At the PBEsol level, FeCoNi3Pt3 (C2/m) (remark: doubtful: the cell and its end members may not have kept one structure) shows an energy of mixing from FeCoPt6 and FeCoNi6 in the Fm-3m structure of -27.04 meV/atom. At the MACE-MPA-0 (machine-learned potential) level, FeCoNi2Pt4 (I4/mmm) (remark: doubtful: the cell and its end members may not have kept one structure) shows an energy of mixing from FeCoPt6 and FeCoNi6 in the Fm-3m structure of -44.49 meV/atom.